First-principles data

IrCo$_{2}$Pt [R-3m] / DFT (PBEsol) / longitudinal sound speed in the polycrystalline material: 5.162 km s⁻¹ / S-wave velocity of the polycrystalline material: 2.894 km s⁻¹ / elastic Debye temperature θ$_{D}$: 410.3 K
Sr2ScZrO6 [P21/c], (010) surface, 11.6 Å film / r2SCAN meta-GGA / average nearest-neighbor distance ⟨d$_{NN}$⟩: 2.136 Å / slab thickness between the outermost nuclei: 10.64 Å / minimum interatomic distance: 1.961 Å
Sr$_{2}$Au$_{2}$Ge$_{3}$ [P2$_{1}$/m] / DFT (PBEsol) / near-Fermi-level density of states (DOS, window half-width ≈ 0.4 eV): 0.343 states/eV per atom
CsMg$_{4}$As$_{3}$ [P4/mmm], neutral As vacancy (VAs) (8-fold site), 32-atom cell, from the pure elements / r2SCAN meta-GGA / defect formation enthalpy ΔH$_{f}$: 4.21 eV
MnFe2CoNi2 [P4/mmm], (110) surface, 5.2 Å film / MACE-MPA-0 (machine-learned potential) / surface energy σ: 2.24 J/m²
Sr$_{3}$PdSn$_{3}$Bi$_{2}$, film, in (10-10) orientation,, about 14 Å thick (on the ordered crystal's own axes), with Eu for the outermost Sr / DFT (PBEsol) / work function Φ: 3.24 eV
CaMnGe$_{2}$O$_{7}$ [C2], neutral antisite Mn on the Ge sublattice (MnGe), 33-atom cell / PBEsol+U / total magnetization of the cell: 12 μ_B / largest atomic spin magnetic moment: 3.198 μ_B
Sr3Co2O4Cl2 [I4/mmm] / MACE-MPA-0 (machine-learned potential) / volume per atom: 16.8 Å³ per atom
La$_{5}$PSe$_{4}$ [I4/mmm] / optB88-vdW / near-Fermi-level density of states (DOS, window half-width ≈ 0.2 eV): 0.503 states/eV per atom
CsICl$_{6}$ [R-3m], (11-20) facet, 15.0 Å film / mBEEF / electron affinity: 5.13 eV
HfN [P6$_{3}$/mmc], neutral N interstitial (N$_\text{i}$), 36-atom cell / DFT (PBEsol) / near-Fermi-level density of states (DOS, window half-width ≈ 0.4 eV): 0.223 states/eV per atom
HfTeHI [R3m], two-dimensional (2D) nanosheet, 3 layers / r2SCAN+D3(BJ) (remark: doubtful) / ionisation energy: 2.42 eV
MgPb$_{2}$S$_{3}$ [Immm], (010) facet, 11.5 Å film / r2SCAN meta-GGA / electron affinity: 3.07 eV
In$_{5}$GaP$_{3}$As$_{3}$ [Pm], neutral In vacancy (VIn) (site 2 of 5), 24-atom cell, from the pure elements / DFT (PBEsol) (remark: doubtful) / defect formation enthalpy ΔH$_{f}$: 3.11 eV
Ta$_{3}$Nb$_{2}$Fe [Cmmm] / HSEsol / net spin moment: 0.17 μB per atom
BaMg$_{9}$Al$_{3}$ [P-1], neutral Mg interstitial (Mg$_\text{i}$), 26-atom cell / r2SCAN+SOC / near-Fermi-level density of states (DOS, window half-width ≈ 0.4 eV): 0.357 states/eV per atom
CaY$_{2}$Te$_{3}$ [P-3m1], neutral Te vacancy (VTe) (next to 6 Y), 24-atom cell / r2SCAN meta-GGA / mean outward relaxation of the nearest neighbours around the defect: -0.122 Å / largest displacement of a host atom: 0.123 Å
Y$_{3}$AuAl$_{3}$Ge$_{2}$ [P31m], Lu on the Y site (LuY), 1 in 9 / r2SCAN meta-GGA / near-Fermi-level density of states (DOS, window half-width ≈ 0.4 eV): 0.412 states/eV per atom
RbLiCl$_{2}$ [P4/nmm], (100) facet, 7.1 Å film / DFT (PBEsol) / electron affinity: 1.51 eV
TiTa$_{5}$Nb$_{2}$ [I4/mmm], neutral antisite Nb on the Ta sublattice (NbTa) (next to 8 Ta), 32-atom cell / DFT (PBEsol) / near-Fermi-level density of states (DOS, window half-width ≈ 0.4 eV): 1.395 states/eV per atom
Sn4MgZnO6 [Pm] / HSE06 hybrid DFT / volumetric mass density: 4.657 g/cm3 / average nearest-neighbor distance ⟨d$_{NN}$⟩: 1.992 Å / unit-cell parameter a: 4.948 Å / cell parameter along the b axis: 3.323 Å / lattice parameter c: 14.32 Å / angle between the a and c axes of the conventional cell: 90.09 degrees
Hf$_{2}$RuAu$_{6}$ [C2/m], (001) facet, 6.2 Å film / HSE06 hybrid DFT / calculated bandgap energy: 0.00 eV
ZrAg$_{5}$ [C2/m] / EAM (force field) / bulk modulus K: 95 GPa
Pd$_{2}$NiAu$_{3}$Sn$_{6}$ [C2/m], (110) facet, 8.1 Å film / r2SCAN meta-GGA / surface energy σ: 0.93 J/m²
Mg$_{2}$Zn$_{2}$SiGeO$_{8}$ [Cm] / rigid-ion Morse (force field) / bulk modulus K: 115 GPa
Ag7Cu3 [P4mm], (110) surface, 8.0 Å film / r2SCAN meta-GGA / average nearest-neighbor distance ⟨d$_{NN}$⟩: 2.669 Å / slab thickness between the outermost nuclei: 6.182 Å / minimum interatomic distance: 2.384 Å
Zr$_{4}$Ni$_{8}$AlGaSb$_{2}$ [C2/m] / HSE06 hybrid DFT / calculated bandgap energy: 0.00 eV
YPd$_{4}$Au$_{3}$ [Pmma] / HSE06 hybrid DFT / near-Fermi-level density of states (DOS, window half-width ≈ 0.4 eV): 0.242 states/eV per atom
BaPd$_{4}$Ge$_{4}$ [I4/m], (001) facet, 4.8 Å film / SCAN+rVV10 / work function Φ: 4.76 eV
ZnAlSbTe [R3m], (11-20) facet, 4.3 Å film / DFT-LDA / electron affinity: 3.53 eV
Ti$_{3}$Ge [I4/mmm], Al on the Ge site (AlGe), 1 in 9 / PET-OMat-S (machine-learned potential) / substitution energy: 0.49 eV
TiPd$_{2}$In [P6$_{3}$/mmc], (10-10) facet, 3.8 Å film / PET-MAD-S 1.6 (machine-learned potential) / surface energy σ: 1.74 J/m²